Calculated properties

α-Al2O3, Ni(i), charge +3, spin 1/2, about Ci symmetry, nucleus: O with 1 Ni at 1.85 Å and 4 Al at 1.92 to 2.20 Å, 1.85 Å from the atom with the most spin, mean of 2 alike by hybrid DFT (HSE06) -> ¹⁷O principal hyperfine coupling constant (smallest in magnitude) -9.47 MHz, principal component of A(¹⁷O) with the second-largest magnitude -9.85 MHz, ¹⁷O A-tensor eigenvalue of largest magnitude -11.6 MHz, core spin-polarisation contribution to A_iso(¹⁷O) -1.11 MHz
o-HfO2 (Pca21, #29), H(i)–Al(Hf), charge -1, spin 1/2, about C1 symmetry, nucleus: O with 1 H at 0.98 Å, 1 Al at 1.95 Å and 2 Hf at 2.37 to 2.40 Å, 2.37 Å from the atom with the most spin by hybrid DFT (HSE06) (remark: this charge is never the stable one; the electron may be partly the host's own) -> ¹⁷O principal hyperfine coupling constant (smallest in magnitude) -37.2 MHz, principal component of A(¹⁷O) with the second-largest magnitude -37.5 MHz, ¹⁷O A-tensor eigenvalue of largest magnitude -40.6 MHz, core spin-polarisation contribution to A_iso(¹⁷O) -0.30 MHz
m-ZrO2, Ba(Zr), charge -1, spin 1/2, about C1 symmetry, nucleus: O with 3 Zr at 2.06 to 2.14 Å, 2.7 Å from the atom with the most spin by hybrid DFT (HSE06) (remark: this charge is never the stable one) -> ¹⁷O principal hyperfine coupling constant (smallest in magnitude) -1.27 MHz, principal component of A(¹⁷O) with the second-largest magnitude -1.40 MHz, ¹⁷O A-tensor eigenvalue of largest magnitude -12.2 MHz, core spin-polarisation contribution to A_iso(¹⁷O) 2.85 MHz
HfZrO4 (Pc), Y on Zr's site, polar orthorhombic phase, Hf and Zr in alternate (001) planes, charge 0, spin 1/2, about C1 symmetry, nucleus: O with 2 Hf at 2.08 to 2.12 Å and 1 Zr at 2.21 Å, 2.71 Å from the atom with the most spin by hybrid DFT (HSE06) (remark: a lower, rearranged state exists) -> ¹⁷O principal hyperfine coupling constant (smallest in magnitude) 0.73 MHz, principal component of A(¹⁷O) with the second-largest magnitude 0.99 MHz, ¹⁷O A-tensor eigenvalue of largest magnitude -25.5 MHz, core spin-polarisation contribution to A_iso(¹⁷O) 7.38 MHz